Computed values

orthorhombic Li2S (#62) ((100) biaxial strain, ε = -1%) was studied in DFT-r2SCAN, where its lowest zone-center optical phonon frequency (negative if imaginary) equals 91.23 cm-1, its relative permittivity εr (electronic contribution, averaged over directions) equals 4.108 and its directionally averaged long-wavelength refractive index equals 2.027.